Compound & Symmetry & Functional & Result \\
\hline
YCo4Si6 & No. 121 & r2SCAN & plasma frequency ω_p 2.65 eV; RMS Fermi velocity 2.93 ×10⁵ m/s; electrical resistivity times electron MFP 22.9 ×10⁻¹⁶ Ω m²; lowest Drude plasma frequency 1.54 eV; highest plasma frequency ω_p in any direction 3.06 eV; resistivity–mean free path product along the best axis 17.8 ×10⁻¹⁶ Ω m² \\
BiPd2Te2 & No. 194 & r2SCAN+rVV10 & modulus of elasticity in shear 22.3 GPa; Young's modulus E 59.4 GPa; Poisson's ratio 0.33; density 9.44 g cm⁻³; bulk modulus 57.6 GPa; universal anisotropy index (5G_V/G_R + K_V/K_R − 6) 0.41 \\
SrCu5In2 & No. 71 & r2SCAN & real permittivity ε′ at 633 nm -17; imaginary part of the dielectric constant at a wavelength of 633 nm 11 \\
C14H17N3O4 & P-1 & r2SCAN+rVV10 & average volume of carbon atoms by Bader partitioning 8.8 Å^3; average volume of hydrogen atoms by Bader partitioning 5.8 Å^3; average volume of oxygen atoms by Bader partitioning 15.6 Å^3; average volume of nitrogen atoms by Bader partitioning 14.8 Å^3 \\
Y2Rh4Sn3 & Cmce & r2SCAN & unscreened plasma energy of the conduction electrons 2.95 eV; lowest principal unscreened plasma frequency 2.44 eV; position of the lowest plasmon resonance 13.98 eV; plasmonic FOM (−Re ε/Im ε) at 633 nm 0.01; solar absorptance at zero transmittance 43 %; visible light transmittance of a 10 nm film 26 % \\
Ca3Y4Te8 & No. 12 & HSE06 & calculated band-gap energy 0.0 eV \\
Y8ZnTe4Se3 & No. 166 & r2SCAN+rVV10 & L* (CIELAB colour) 59; a* value 5; CIELAB yellow-blue coordinate b* 7; chroma C* 9 \\
WSb2S & No. 12 & r2SCAN & reflectivity at 450 nm 46 %; reflectivity at 550 nm 45 %; reflectivity at 633 nm 46 %; reflectivity at 650 nm 46 % \\